{"formula": "the aqueous equilibrium [Sc(H3SiO4)(H2O)5]²⁺ + H3SiO4⁻ ⇌ [Sc(H3SiO4)2(H2O)4]⁺ + H2O", "case": "ligand, in any protonation state: silicate", "xc": "LC-ωPBE-D3(BJ)/SMD//B3LYP-D4 with no outer waters", "remark": "the same calculation in ωB97M-V/SMD missed its lab check; the method's mean absolute error on like measurements is 10.4 log units", "log10 of the stability constant at 25 °C": 15.7}
{"formula": "reaction Pt(CH3)2(CO)2(g) + 5/2 O2(g) → Pt(s) + 2 CO2(g) + 2 CO(g) + 2 H2(g) + H2O(g)", "xc": "optB88-vdW//rev-vdW-DF2", "remark": "this method missed its lab check, putting depositions too far uphill", "E_elec(products) − E_elec(reactants) [eV]": -8.99, "thermodynamic driving force as ΔG of reaction at 200 °C, each gas at 1 bar [eV]": -11.25, "thermodynamic driving force as ΔG of reaction at 300 °C, each gas at 1 bar [eV]": -11.64, "thermodynamic driving force as ΔG of reaction at 400 °C, each gas at 1 bar [eV]": -12.04}
{"formula": "HCOOH(ads) → CHOH(ads) + O(ads) on Ru(0001) at a Cl precoverage of 5.9 nm⁻²", "case": "simulation cell of 1.02 nm² in the surface plane", "xc": "harmonic transition-state theory on optB88-vdW//rev-vdW-DF2", "remark": "the same calculation in rev-vdW-DF2 missed its lab check on clean surfaces' barriers; any barrier to entering the layer is left out", "log10(reaction probability per collision from the gas) at 300 °C, site blocking by the layer ignored": -6.6}
{"formula": "hexagonal gallium nitride", "case": "Mn_Ga-In_Ga complex, charge +1, spin 3/2, about C1 symmetry, nucleus: Mn with 4 N at 1.86 to 1.93 Å, part of the defect and with the most spin", "xc": "hybrid DFT (HSE06)", "remark": "transition-metal guests' couplings missed their lab check; the orbital term is left out, and may be large", "⁵⁵Mn isotropic hyperfine coupling constant [MHz]": -84.0, "A_aniso(⁵⁵Mn) (A∥ = A_iso + 2A_aniso) [MHz]": -23.4}
{"formula": "MgZnO2 in space group Pmc2₁ with 3.12% Sb substitution on the Mg sublattice, 6.6×10²⁰ cm⁻³", "case": "periodically doped ordered alloy, neutral impurities, r2SCAN cell parameters from before doping, excluding SOC", "xc": "TASK on r2SCAN geometries", "remark": "not checked against measurements", "E_F − E_C [eV]": 0.498}
{"formula": "the aqueous cleavage of the Si-O bond of SiF3-OAl(OH)2(H2O) (a cluster model of a silicate of Al) by H3PO4", "case": "3 further explicit waters, etchant at 1 mol/L, associative path", "xc": "PBE0-D3(BJ)/SMD//B3LYP-D4", "remark": "this method missed its lab check; the change with temperature is unreliable; the metal has fewer neighbors than in many solids, so may react far more easily than its film; the metal may hold too few waters; forms with a further bridge, which can be much lower, were left out", "decadic logarithm of the Eyring–Polanyi rate per bond in s⁻¹ at 80 °C with etchant at 1 mol dm⁻³": 6.5, "decadic logarithm of the Eyring–Polanyi rate per bond in s⁻¹ at 160 °C with etchant at 1 mol dm⁻³": 6.4}
{"formula": "adsorbate-free θ-phase TaN(0001) with Ta as the top layer", "case": "ordered monolayer of the amine C8H19N (R-NH2 → RNH2*, R = octyl), 5.38 × 10¹⁴ molecules/cm², 2 per cell", "xc": "BEEF-vdW on rev-vdW-DF2 geometries", "remark": "not checked against measurements", "Φ_bare [eV]": 5.25}
{"formula": "amorphous phase of In-Ga-Zn-O with 3:1:1 cation stoichiometry", "case": "O atom (neighbours Ga at 1.84 Å (which has 4 O), Ga at 1.86 Å (4 O), In at 2.13 Å (5 O); 2.41 Å from the defect) at an O vacancy (charge +2; the missing O was bonded to 2 In and 1 Ga; nearest metals Ga at 2.1 Å, In at 2.2 Å, In at 2.3 Å, In at 3.1 Å and Zn at 3.4 Å), 1 eV broadening applied, energy calibrant: measured ZnO peak", "xc": "r2SCAN with a full core hole", "remark": "not checked against measurements; a learned potential made the glass", "maximum cross-section σ_max of the 1st of 2 O K-edge absorption peaks [Mb]": 1.10, "O K-edge XAS peak cross-section (peak 2 of 2) [Mb]": 0.75}
{"formula": "the reaction ZrF4* + AlCl2* → AlCl2F* + ZrF3* on Al-terminated D023-ZrAl3(110)", "xc": "harmonic transition-state theory on r2SCAN+rVV10//rev-vdW-DF2", "remark": "the same calculation in rev-vdW-DF2 missed its lab check on barriers", "log10 of the forward rate constant in s⁻¹ at 200 °C, per site at unit coverages": 5.4, "log10 of the forward rate constant in s⁻¹ at 300 °C, per site at unit coverages": 6.7, "log10 of the forward rate constant in s⁻¹ at 400 °C, per site at unit coverages": 7.7, "log10 of the reverse rate constant in s⁻¹ at 300 °C, per site at unit coverages": 10.3}
{"formula": "protonolysis reaction Si(CH3)2(NH2)2(g) + NH3(g) → Si(CH3)(NH2)3(g) + CH4(g)", "xc": "transition-state theory with Eckart tunneling on PW6B95-D3(BJ)//ωB97X-D3(BJ)", "remark": "the same calculation in ωB97M-V missed its lab check on rates", "log10 of the bimolecular rate constant in cm³/(molecule·s) at 100 °C (high-pressure limit)": -38.9, "log10 of the bimolecular rate constant in cm³/(molecule·s) at 200 °C (high-pressure limit)": -33.8, "log10 of the bimolecular rate constant in cm³/(molecule·s) at 300 °C (high-pressure limit)": -30.4, "log10 of the bimolecular rate constant in cm³/(molecule·s) at 400 °C (high-pressure limit)": -27.9}
{"formula": "shorted W(110)/w-Al0.67Sc0.33N(0001)/Al(111) stack, listed bottom/film/top", "case": "8 cation planes thick, ordered alloy with zigzag chains of the rarer cation, bcc W and fcc Al strained to fit the film, abrupt single-domain model, polarized toward the top interface", "xc": "TASK on r2SCAN+rVV10 geometries", "remark": "the same calculation in HSE06 missed its lab check", "conduction-band offset from the electrode Fermi level (P away from the interface) [eV]": 1.24, "electron barrier height for polarization directed toward the interface [eV]": 1.52, "hole SBH at the interface on the tail side of the polarization vector [eV]": 2.69, "hole barrier height for polarization directed toward the interface [eV]": 2.41}
{"formula": "interstitial H near the interface of SiO2 on Si0.75Ge0.25(110) strained to Si", "case": "9.5 Å into the Si0.75Ge0.25 from interface 2, bonded to 2 Si at charge +1, bonded to 1 Si at charge -1", "xc": "DFT (r2SCAN)", "remark": "one site in one model; the same calculation in HSE06 missed its lab check", "effective correlation energy U_eff at charge state 0 [eV]": -0.35}
{"formula": "θ-Al2O3", "sg": "C2/m", "case": "N migration by the interstitial mechanism, path: the lowest for long-range travel along one line, charge -3", "xc": "DFT (PBEsol)", "remark": "a rival form or path lies close; not checked against measurements", "minimum eigenvalue of ΔP_ij = P_ij(saddle) − ⟨P_ij(ground state)⟩, averaged over orientations, P being the elastic dipole tensor (positive for expansion) [eV]": -10.4, "intermediate principal component of the activation elastic dipole, saddle point minus orientation-averaged ground state (positive if it expands the crystal) [eV]": -1.8, "largest principal value of the saddle-point elastic dipole tensor relative to the orientationally averaged ground-state dipole tensor (positive for lattice expansion) [eV]": 4.2}
{"formula": "titanium nitride (TiN)", "sg": "Fm-3m", "case": "open step along [11-2] on the N-terminated (111) surface, vicinal (7 11 9), 13.4 Å terraces, step height one layer, no reconstruction, lowest-energy PBEsol edge termination at mid-range μ, minimum edge CN = 3 on N, N deficit of 1 per period vs. bulk plus terraces", "xc": "r2SCAN+rVV10 on rescaled PBEsol geometries", "remark": "such dipoles came out smaller than the few measured ones", "step dipole per period along the edge (positive values lower the work function) [D]": 2.757}
{"formula": "a shorted capacitor of wurtzite Ga0.67Sc0.33N (0001) between Ru-ended RuAl(001) electrodes", "case": "8 cation planes thick, ordered alloy with zigzag chains of the rarer cation, CsCl-type RuAl strained to fit the film, single domain", "xc": "PBEsol with a finer k-mesh on r2SCAN+rVV10 geometries", "remark": "the same calculation in HSE06 missed its lab check; an interface reacted", "conduction-band offset from the electrode Fermi level (P away from the interface) [eV]": 1.46, "electron barrier height for polarization directed toward the interface [eV]": 0.96, "hole SBH at the interface on the tail side of the polarization vector [eV]": 1.57, "hole barrier height for polarization directed toward the interface [eV]": 2.07}
{"formula": "copper on the gallium site near the interface of a-Al2O3 on a-InGaZnO4", "case": "z = 0.5 Å into a-InGaZnO4 (z = 0 at interface 2), bonding neighbors: 5 O", "xc": "hybrid DFT (HSE06)", "remark": "one site in one model; shallow levels aren't counted", "stable charge state at the VBM of amorphous InGaZnO4 [e]": 0.00, "equilibrium defect charge in the n-type limit, E_F = E_C of amorphous InGaZnO4 [e]": -1}
{"formula": "reaction SiHCl3* → SiHCl2* + Cl* on Ru/Si-terminated CsCl-type RuSi(110) precovered with 7.2 Cl per nm²", "case": "simulation cell of 0.97 nm² in the surface plane", "xc": "rev-vdW-DF2", "remark": "this method missed its lab check on clean surfaces' barriers; the layer rearranges into a higher form than its reference, and a lower one may exist; an adsorbed state may be short-lived; the surface itself rearranges; DFT didn't follow the whole path", "reverse activation energy relative to the separately adsorbed products [eV]": 1.31}
{"formula": "H_i in a-In-Sn-O (In:Sn = 9:1)", "case": "S4 (153-atom structural model)", "xc": "HSE06 + transition-state theory with r2SCAN prefactors", "remark": "a learned potential made the glass; the activation energy is too high, to judge by measurements on In-Ga-Zn oxides", "log D (base 10, D in cm²/s) for the +1 charge state at 100 °C": -15.5, "log D (base 10, D in cm²/s) for the +1 charge state at 200 °C": -12.8, "log D (base 10, D in cm²/s) for the +1 charge state at 300 °C": -11.0, "log D (base 10, D in cm²/s) for the +1 charge state at 400 °C": -9.8}
{"formula": "rhombohedral LAO", "sg": "R-3c", "case": "Mg_Al-F_O complex, ground-state configuration in each charge state", "xc": "DD-r2SCAN", "remark": "rough, as the host's stress is far from linear; not checked against measurements", "relaxation volume in charge state +2 with the Fermi level at the valence band maximum [Å^3]": 8.9, "defect relaxation volume in charge state +2 at E_F = E_CBM [Å^3]": 6.2}
{"formula": "(0001)-oriented wurtzite-phase ZnO, surface-hydroxylated to 5.6 bridging OH groups/nm²", "case": "surface Zn atom (bonded to 3 O, and to Cl of the adsorbate; 1.4 Å below the adsorbate-free surface's top heavy atom; Zn-O 1.95 to 1.97 Å, Zn-adsorbate Cl 2.44 Å) beside intact adsorbed HfCl4, at a coverage of 0.92/nm²", "xc": "r2SCAN ΔSCF on r2SCAN+rVV10 geometries", "remark": "its lab check passed, but had no case like this; the slab has an unscreened polarization field; the slab's own field lowers the top's lines by roughly 0.2 eV against the substrate's; a bond of the surface opens", "Zn 2p3/2 CLS relative to the substrate component [eV]": 0.78, "initial-state contribution to the Zn 2p3/2 core-level shift relative to the substrate peak [eV]": 0.79}
{"formula": "α-AlF3(01-12) at its sixfold site", "case": "reaction Al* + F* + Hhfac(g) → Al(hfac)* + HF(g) at a top Al atom (originally bonded to 6 F), 1.92 nm² cell", "xc": "ωB97M-V//r2SCAN+rVV10", "remark": "not checked against measurements", "reaction energy of the ligand's uptake [eV]": -1.20}
{"formula": "titanium silicon carbide (Ti3SiC2)", "sg": "P6_3/mmc", "case": "V_Ti–O complex, lowest of the inequivalent Ti sites, O coordinated by 3 Ti, one Si atom relocated from its own site to an Ti site, vacancy formation included, O from O2 gas, removed Ti referenced to the pure element", "xc": "r2SCAN+rVV10 on rescaled r2SCAN geometries", "remark": "not checked against measurements", "energy of solution ΔE_sol (ZPE not included) [eV]": 0.81, "energy of solution corrected for zero-point vibrations using r2SCAN frequencies [eV]": 0.84}
{"formula": "NH2- and NH-covered beta-phase Si3N4(0001) (6.0 and 6.0 per nm², respectively)", "case": "O atom (in C5H4F3O2, which has no bond to the surface; bonded to C; accepting 2 H bonds from N; one of 2 alike) of reacted trifluoroacetylacetone (enol) (split into C5H4F3O2 (with no bond to the surface) and H (on N)), at a coverage of 0.67/nm²", "xc": "HSE06 ΔSCF on r2SCAN+rVV10 geometries", "remark": "not checked against measurements; other products may be lower", "core-level O 1s binding-energy shift (relative to O bonded to C in gaseous Htfac) [eV]": -3.10}
{"formula": "bare Ir(111)", "case": "ordered monolayer of the carboxylic acid C13H26O2 (R-COOH → RCOO* + ½ H2, R = dodecyl), 5.24 molecules per nm², 1 per cell", "xc": "rev-vdW-DF2", "remark": "not checked against measurements", "Φ_bare [eV]": 5.79}